Simulation summary

According to DFT-PBEsol, Bi3Sb in No. 225 (remark: doubtful: the cell and its end members may not have kept one structure) has an energy of mixing from Sb and Bi in the Im-3m structure of 3.644 meV/atom.
According to DFT-PBE, bismuth antimonide (BiSb) in No. 221 (remark: doubtful: it includes the strain energy of another functional's geometry) has an energy of mixing from Sb and Bi in the Im-3m structure of -3.284 meV/atom.